DFT results

DFT (r2SCAN) gives Cs2Li4Br5Cl (I-42m) a lowest optical phonon at the zone centre (negative if imaginary) of 47.29 cm⁻¹.

WC predicts that ordered Ba0.75Sr0.25 (P4/mmm) (remark: doubtful: the average over energy may be far from the value at the Fermi level itself, and can even change the other way) has a density of states within about 0.2 eV of the Fermi level of 0.952 states/eV per atom.

DFT (PBEsol) gives Bi5SbWO12 (P1) a static dielectric constant of 47.3.

hybrid DFT (HSE06) predicts that ordered In0.6Al0.4As0.8Sb0.2 (Imm2) has a volume of 27.3 Å³ per atom.

PET-OMAD-S (machine-learned potential) predicts that NbTa2W3 intermetallic (Cmm2) (remark: without LO-TO splitting) has a highest zone-center phonon of 203 cm⁻¹.

r2SCAN+D3(BJ) predicts that Sb2Te3 (antimony(III) telluride) (Cm) has a highest zone-centre vibration of the computed cell of 176.2 cm⁻¹.

PET-OMAD-S+D3(BJ) (machine-learned potential) predicts that the beryllium zinc cadmium sulfide BeZnCd4S6 (Cm) has a volume of 21.0 Å³ per atom.

rVV10 predicts that Sn3Se4Te2 (P-3m1) has a formation energy of -0.21 eV per atom.